Simulation summary

PBEsol + non-self-consistent spin-orbit coupling on rescaled r2SCAN geometries predicts that cubic OsAl (Pm-3m) (remark: not checked against measurements) has a bulk ballistic conductance per unit area along [011] at 300 K of 1.25 ×10¹⁵ S/m².
PBEsol on rescaled r2SCAN geometries gives hexagonal TaSi2 (P6222) (remark: not checked against measurements) a bulk ballistic conductance per unit area along [11-2-3] at 300 K of 0.381 ×10¹⁵ S/m².